{"formula": "LaSc2Ga4", "sg": "Immm", "xc": "DFT-r2SCAN", "reflectance (λ = 450 nm) [%]": 42, "reflectance (λ = 550 nm) [%]": 46, "reflectance (λ = 633 nm) [%]": 49, "reflectance (λ = 650 nm) [%]": 50}
{"formula": "Co2ZnC", "sg": "R-3m", "xc": "DFT-r2SCAN", "reflectance (λ = 450 nm) [%]": 45, "reflectance (λ = 550 nm) [%]": 47, "reflectance (λ = 633 nm) [%]": 50, "reflectance (λ = 650 nm) [%]": 49}
{"formula": "Hf2Zr2C3", "sg": "C2/m", "xc": "DFT-r2SCAN", "reflectance (λ = 450 nm) [%]": 39, "reflectance (λ = 550 nm) [%]": 41, "reflectance (λ = 633 nm) [%]": 42, "reflectance (λ = 650 nm) [%]": 43}
{"formula": "Ni5Cu", "sg": "Cmmm", "xc": "DFT-r2SCAN", "reflectance (λ = 450 nm) [%]": 64, "reflectance (λ = 550 nm) [%]": 67, "reflectance (λ = 633 nm) [%]": 70, "reflectance (λ = 650 nm) [%]": 70}
{"formula": "Sc5Ge2Bi2", "sg": "Cmce", "xc": "DFT-r2SCAN", "reflectance (λ = 450 nm) [%]": 41, "reflectance (λ = 550 nm) [%]": 44, "reflectance (λ = 633 nm) [%]": 45, "reflectance (λ = 650 nm) [%]": 45}
{"formula": "Pt2AuIn2", "sg": "Immm", "xc": "DFT-r2SCAN", "reflectance (λ = 450 nm) [%]": 53, "reflectance (λ = 550 nm) [%]": 48, "reflectance (λ = 633 nm) [%]": 53, "reflectance (λ = 650 nm) [%]": 55}
{"formula": "BaFe2P2", "sg": "I4/mmm", "xc": "DFT-r2SCAN", "reflectance (λ = 450 nm) [%]": 43, "reflectance (λ = 550 nm) [%]": 48, "reflectance (λ = 633 nm) [%]": 46, "reflectance (λ = 650 nm) [%]": 46}
{"formula": "Sc2Rh5AuB2", "sg": "P4/mbm", "xc": "DFT-r2SCAN", "reflectance (λ = 450 nm) [%]": 51, "reflectance (λ = 550 nm) [%]": 57, "reflectance (λ = 633 nm) [%]": 59, "reflectance (λ = 650 nm) [%]": 60}
{"formula": "LaRuZn", "sg": "P21/c", "xc": "DFT-r2SCAN", "reflectance (λ = 450 nm) [%]": 54, "reflectance (λ = 550 nm) [%]": 55, "reflectance (λ = 633 nm) [%]": 59, "reflectance (λ = 650 nm) [%]": 59}
{"formula": "Ca2Ag5Zn2Al", "sg": "P4/mbm", "xc": "DFT-r2SCAN", "reflectance (λ = 450 nm) [%]": 72, "reflectance (λ = 550 nm) [%]": 80, "reflectance (λ = 633 nm) [%]": 83, "reflectance (λ = 650 nm) [%]": 83}
{"formula": "Pd4PtSn", "sg": "Cmmm", "xc": "DFT-r2SCAN", "reflectance (λ = 450 nm) [%]": 57, "reflectance (λ = 550 nm) [%]": 60, "reflectance (λ = 633 nm) [%]": 63, "reflectance (λ = 650 nm) [%]": 64}
{"formula": "MnCoGa2", "sg": "P4/mmm", "xc": "DFT-r2SCAN", "reflectance (λ = 450 nm) [%]": 49, "reflectance (λ = 550 nm) [%]": 54, "reflectance (λ = 633 nm) [%]": 54, "reflectance (λ = 650 nm) [%]": 54}